- amorphous 4:2:3 indium-gallium-zinc oxide, O atom (bonded to 1 In, 1 Ga and 2 Zn; 2.59 Å from the defect) at interstitial H (charge -1; as H on metal; nearest metals Zn at 1.7 Å, In at 2.0 Å, Ga at 2.5 Å, Zn at 3.0 Å and In at 3.1 Å): r2SCAN meta-GGA (remark: not checked against measurements; a learned potential made the glass; usually not the lowest form at this charge; includes a lasting rearrangement of the glass; without the cell's charged background, about 0.2 eV higher per unit of positive charge; with the core hole its sign may differ) initial-state O 1s binding-energy shift (relative to its element's mean in the defect-free film) 0.58 eV, initial-state O 1s binding-energy shift (relative to the same atom without the defect) -0.25 eV
- FE Hf$_{0.5}$Zr$_{0.5}$O$_{2}$ (orthorhombic, Pca21, (001) orientation) contacted on both sides by NbN(001) electrodes shorted together, d = 8 cation planes, ordered cation sublattice, B1-phase NbN strained to be commensurate with the film, one domain, abrupt junctions, P referred to the cubic fluorite parent phase: r2SCAN+rVV10 (remark: not checked against measurements) lower principal strain of the electrode to fit the film (positive if tensile) 2.3 %, higher principal strain of the electrode to fit the film (positive if tensile) 6.6 %
- pristine W(110), reaction [C5H4N]* + Mo(NtBu)2(NMe2)2 → NMe2* + [C5H4N]Mo(NtBu)2(NMe2)* (Mo(NtBu)2(NMe2)2 = bis(tert-butylimido)bis(dimethylamido)molybdenum) at a full inhibitor layer of pyridine (bound by pyridine → C5H4N* + ½ H2; 4.7 per nm²), less one molecule per cell,, cell footprint 1.48 nm²: r2SCAN+rVV10 reacting Mo-N distance at the transition state (shorter of two) 2.34 Å, reacting Mo-N distance at the transition state (longer of two) 2.41 Å, reacting N-W distance at the transition state 2.94 Å
- Ti on Mo's site beside O on S's site in free-standing monolayer 2H-MoS2: HSE06 hybrid DFT (remark: not checked against measurements) formation energy when neutral (from hcp Ti, O2 gas, bcc Mo and α-S) -1.46 eV
- one Ti atom on free-standing monolayer 1H-MoS2 with O in place of one S of the upper face, at the transition state for passing through: r2SCAN+rVV10 shortest Ti-Mo distance 2.44 Å, deformation energy of the sheet 7.51 eV
- wurtzite AlN doped with 33.3% Lu on the cation sites, (0001) layer biaxially strained by +3%, one quasi-random Al$_{32}$Lu$_{16}$N$_{48}$ structure, one polar domain: r2SCAN+rVV10 (remark: not checked against measurements) elastic constant C11 257 GPa, elastic constant C12 119 GPa, elastic constant C13 120 GPa, elastic constant C33 184 GPa, elastic constant C44 108 GPa
- a-InGaZnO$_{4}$ model prepared by cooling at 3 K/ps, Zn atom (bonded to 4 O at 1.86 to 2.08 Å), quenched structure 3, no defects: r2SCAN meta-GGA (remark: such values missed their lab check; a learned potential made the glass; the sign means little, as η is near 1) quadrupole coupling C_Q of ⁶⁷Zn 31.6 MHz, field-gradient asymmetry η 0.93
- gas-phase reaction SiI(CH3)3 → Si(CH2)(CH3)2 + HI: r2SCAN+rVV10//PBE0-D3(BJ) (remark: not checked against measurements) reaction enthalpy at 298 K 314.0 kJ/mol
- Ti(OiPr)4 adsorbed on bare C54-TiSi2(001), molecularly adsorbed at 0.64 per nm²: r2SCAN+rVV10 (remark: the thin slab distorts; the surface is metastable, as it has a lower form) net Bader charge on the adsorbate -0.60 e, work function change on adsorption -0.47 eV
- the reaction Rh(EtCp)(cod)(g) + 0.9911 chd(g) → Rh(s) + 2.743 cyclo[C(CHCH3)CHCHCHCH](g) + 1.746 CH4(g), chd: 1,3-cyclohexadiene, cod: 1,5-cyclooctadiene: CCSD(T) with measured sublimation enthalpies reaction enthalpy at 298 K 1.29 eV
- reaction Ru(CO)$_{4}$* → Ru(CO)$_{3}$* + CO* on Ru/Si-terminated CsCl-type RuSi(110): harmonic transition-state theory on r2SCAN+rVV10//rev-vdW-DF2 (remark: the same calculation in rev-vdW-DF2 missed its lab check on barriers; an earlier saddle may be higher; it probably has a faster way to split; no saddle was found on the path) log10 of the forward rate constant in s⁻¹ (200 °C) 9.3, log10 of the forward rate constant in s⁻¹ (300 °C) 10.0, log10 of the forward rate constant in s⁻¹ (400 °C) 10.6, log10 of the backward rate constant in s⁻¹ (300 °C, per site at unit coverages) 6.3, log10 of the reaction probability per collision from the gas (300 °C) 0.0
- isolated W adatom on Ru(0001) with 25% Si in the top layer: DFT (PBEsol) (remark: the same calculation in r2SCAN+rVV10 missed its lab check on metal adatoms; the added element's arrangement is assumed) adsorption energy from the free atom (negative if bound) -7.187 eV
- RuTi (Pm-3m), dissolved Mo, rich limits set by the pure elements or spontaneous vacancies, ignoring other compounds: optB86b-vdW on r2SCAN geometries (remark: the same calculation in r2SCAN missed its lab check) equilibrium activation energy of diffusion by Ti vacancies, from its most stable site (Ru-rich) 4.84 eV, equilibrium activation energy of diffusion by Ti vacancies, from its most stable site (Ti-rich) 9.04 eV
- H interstitial at Si$_{3}$N$_{4}$/polar Al$_{0.25}$Ga$_{0.75}$N interfaces, 5.0 Å into the amorphous Si3N4 from interface 1, the metal face, (0001), of Al0.25Ga0.75N against Si3N4, bonded to 1 N at charge +1, bonded to 1 Si at charge -1: TASK (remark: one site in one model; one charge is only metastable; its depth differs with its charge; the same calculation in HSE06 missed its lab check) transition level above valence band of Al0.25Ga0.75N (+1/0) 4.41 eV
- silicon (Si), substitutional Au paired with substitutional N (Au$_{Si}$–N$_{Si}$), charge +1, spin 1/2, about C1 symmetry, nucleus: Si with 3 Si at 2.33 to 2.36 Å and 1 Au at 2.42 Å, with the most spin: r2SCAN on HSE06 geometries net spin on the atom (in its Voronoi cell) 0.188 electrons
- adsorbate-free monoclinic HfO$_{2}$(-111), one impact of a neutral 35 eV Ar atom, incident along the normal, aimed at a point 0.1 Å from the highest atom, which is O, on a line that passes 0.10 Å from O at the top and 1.82 Å from Hf 0.9 Å below the top, slab at 0 K, at the moment of the greatest force on the projectile: r2SCAN molecular dynamics (remark: one trajectory, not a mean) force on the projectile 34.3 eV/Å, distance from the projectile to the nearest O atom 1.49 Å, depth of the projectile (below the host's highest atom, negative above it) -1.01 Å, kinetic energy of the projectile 11.29 eV